{"formula": "La2YScO6", "sg": "P-6m2, hexagonal", "xc": "PBEsol+SOC", "computed electronic band gap [eV]": 1.59}
{"formula": "Cu2CdSiSe2Te2", "sg": "C2", "xc": "DFT-PBEsol", "median energy of optical transitions [eV]": 3.252, "directionally averaged hole effective mass (harmonic mean) [m_e]": 0.135}
{"formula": "CeNiAlGa3", "sg": "Cmcm, orthorhombic", "xc": "DFT (LDA)", "density of electronic states g(E) within roughly 0.4 eV on either side of the Fermi level [states/eV per atom]": 1.567}
{"formula": "MnFe6Al5", "sg": "Cmmm", "xc": "DFT (r2SCAN)", "net spin moment [μB per atom]": 0.99}
{"formula": "Na2ScInCl6", "sg": "R3, rhombohedral", "case": "R3 configuration, 50% heteroatomic pairs", "xc": "SevenNet-0 (machine-learned potential)", "Voigt–Reuss–Hill shear modulus [GPa]": 7.24, "Hill-averaged Young's modulus [GPa]": 19.15, "elastic stiffness coefficient c11 [GPa]": 29.27, "elastic stiffness coefficient c12 [GPa]": 14.88, "elastic stiffness coefficient c13 [GPa]": 12.61, "elastic stiffness coefficient c33 [GPa]": 24.38}
{"formula": "Ag4Ni4Bi", "sg": "I4/mmm, tetragonal", "xc": "PET-OMat-S (machine-learned potential)", "mean atomic volume [Å³ per atom]": 15.7}
{"formula": "Zr2ReTe6", "sg": "C2/m, monoclinic", "xc": "r2SCAN+rVV10", "remark": "doubtful", "net spin moment [μB per atom]": 0.19}
{"formula": "Al5GaPN2Sb3", "sg": "Cm", "xc": "SevenNet-0 (machine-learned potential)", "lowest ω_opt(Γ) (< 0 if imaginary) [cm⁻¹]": 50.81}
{"formula": "TiNiAl4", "sg": "P-1, triclinic", "xc": "r2SCAN+rVV10", "remark": "doubtful: it includes the strain energy of another functional's geometry", "ΔE relative to the F222 configuration [meV atom⁻¹]": -104.1}
{"formula": "Fe5In", "sg": "Cmmm", "xc": "MACE-MPA-0 (machine-learned potential)", "lowest ω_opt(Γ) (< 0 if imaginary) [cm⁻¹]": 93.78}
{"formula": "USn", "sg": "Pm-3m", "xc": "DFT-PBEsol", "net spin moment [μB per atom]": 1.59}
{"formula": "Sn2Hg2ZnSe5", "sg": "I-4m2, tetragonal", "xc": "DFT (r2SCAN)", "volumetric mass density [g/cm³]": 5.856, "mean nearest-neighbour (NN) spacing [Å]": 2.671, "a-axis lattice constant [Å]": 4.339, "c lattice constant [Å]": 33.10, "mean distance d_avg of the 4 nearest atoms from the Sn site [Å]": 2.901}
{"formula": "CaTiGe2O7", "sg": "C2, monoclinic", "xc": "hybrid DFT (HSE06)", "computed smallest direct gap [eV]": 5.027}
{"formula": "CdZn7O8", "sg": "P3m1, trigonal", "case": "+2% biaxial strain in (11-20), no Poisson relaxation", "xc": "hybrid DFT (HSE06)", "remark": "doubtful: two programs disagree under PBEsol", "E(ε) − E(0) [meV atom⁻¹]": 9.068}
{"formula": "Sn2ZrSe5Te", "sg": "P3m1", "xc": "OFR2", "density of electronic states g(E) within roughly 0.2 eV on either side of the Fermi level [states/eV per atom]": 0.150}
{"formula": "UBC", "sg": "Cmcm, orthorhombic", "case": "+0.8% biaxial strain parallel to (001)", "xc": "DFT (r2SCAN)", "density of electronic states g(E) within roughly 0.2 eV on either side of the Fermi level [states/eV per atom]": 1.141, "E(ε) − E(0) [meV atom⁻¹]": 2.297, "average in-plane stress (σxx + σyy)/2 (tensile > 0) [GPa]": 3.618}